We ran PET-MAD-S 1.6 (machine-learned potential) on YScN2 (space group C2) and found that its average volume per atom is 13.1 Å³ per atom.
We ran SevenNet-l3i5+D3(BJ) (machine-learned potential) on orthorhombic AlMg$_{2}$N$_{4}$Sb (space group Pmn2$_{1}$) and found that its average volume per atom is 12.5 Å³ per atom.